## cubic CsLiTl2F6 (F-43m, #216)
r2SCAN results
formation energy per atom: -2.45 eV atom⁻¹

## monoclinic Na3MgNi4O8 (P2/m, #10)
r2SCAN results
average volume per atom: 9.6 A^3/atom

## AgAuCl2 (P4122)
r2SCAN+rVV10 results
formation energy per atom: -0.46 eV atom⁻¹

## Ba2(OH)4·3H2O (Pm)
r2SCAN+rVV10 results
magnetic moment: 0.00 μB/atom